Task: estimate the rev-vdW-DF2 result for the sublimation Ag2(C10H19N2)2(s) → Ag2(C10H19N2)2(g) (C10H19N2 has SMILES CC(C)(C)N=C1CCC(C)(C)[N-]1) (molecular crystal, space group P21/c, 2 formula units per primitive cell) (remark: this method missed its lab check on differences between like compounds).
Answer: change in zero-point energy on sublimation -0.7 kJ/mol

Task: estimate the rev-vdW-DF2 result for the sublimation 1/2 Ti2(dmae)4(C2H4O2)2(s) → TiC10H24N2O4(g) (C2H4O2 has SMILES [O-]CC[O-]) (molecular crystal, space group P-1, 1 formula unit per primitive cell) (remark: this method missed its lab check on differences between like compounds).
Answer: change in zero-point energy on sublimation -1.8 kJ/mol

Q: What does rev-vdW-DF2 give for the sublimation 1/2 In2(C5H9O2)2(C4H9)4(s) → InC13H27O2(g) (C5H9O2 has SMILES [O-]CC1CCCO1, C4H9 has SMILES [CH2-]C(C)C) (molecular crystal, space group P-1, 1 formula unit per primitive cell, hypothetical packing copied from the Al analogue) (remark: this method missed its lab check on differences between like compounds)?
A: The change in zero-point energy on sublimation is -3.8 kJ/mol.

Task: estimate the rev-vdW-DF2 result for the sublimation Ga2(C5H10N)2(Me)4(s) → Ga2(C5H10N)2(Me)4(g) (C5H10N has SMILES [NH-]C1CCCC1) (molecular crystal, space group P21, hypothetical packing copied from the Al analogue) (remark: this method missed its lab check on differences between like compounds).
Answer: change in zero-point energy on sublimation -3.8 kJ/mol

Q: What does rev-vdW-DF2 give for solid Al2Mg(acac)4(OiPr)4 (molecular crystal, space group Ccce, 2 formula units per primitive cell) (remark: this method missed its lab check on differences between like compounds)?
A: The change in zero-point energy on sublimation is -4.2 kJ/mol.

Q: What does rev-vdW-DF2 give for the sublimation 1/3 Al3(C6H18PSi2)3H6(s) → AlC6H20PSi2(g) (C6H18PSi2 has SMILES C[Si](C)(C)[P-][Si](C)(C)C) (molecular crystal, space group P63) (remark: this method missed its lab check on differences between like compounds)?
A: The change in zero-point energy on sublimation is -6.7 kJ/mol.

Task: estimate the rev-vdW-DF2 result for SbBr<sub>3</sub> (solid) (molecular crystal, space group Pnma, 4 formula units per primitive cell) (remark: this method missed its lab check on differences between like compounds).
Answer: change in zero-point energy on sublimation -1.2 kJ/mol